{"compound": "AlAgZn", "space_group": "P-6m2", "system": "on the lattice of MgAgZn", "method": "vdW-DF3-opt2", "density of states within about 0.2 eV of the Fermi energy [states/eV per atom]": 0.344, "Fermi velocity averaged over the Fermi surface [10⁵ m/s]": 9.373}
{"compound": "Cs4TlBr5", "space_group": "I4", "system": "-0.5% biaxial strain in the (001) plane", "method": "DFT-r2SCAN", "volume [Å3/atom]": 46}